{"compound": "Pt₂NiAgCu₈ intermetallic", "space_group": "P2/m", "method": "r²SCAN", "lattice constant a [Å]": 5.202, "lattice constant b [Å]": 3.697, "lattice constant c [Å]": 8.169}